DFT results

NbMn$_3$Pd$_{12}$ [P4/mmm] / r2SCAN meta-GGA / unscreened plasma frequency 3.59 eV / rms electron group velocity at E$_F$ 3.69 ×10⁵ m/s / ρ$_{0λ}$ product 17.4 ×10⁻¹⁶ Ω m² / lowest plasma frequency ω$_p$ 2.80 eV / maximum plasma frequency 3.92 eV / resistivity scaling figure of merit ρλ for the best axis 14.6 ×10⁻¹⁶ Ω m²